Calculated properties

crystal	symmetry	theory	result
defect chalcopyrite zinc gallium telluride	#82	DFT-r2SCAN	mean atomic volume 30.8 A^3/atom
Ti₂Rh(101) surface	#139	r²SCAN+rVV10	workfunction 3.41 eV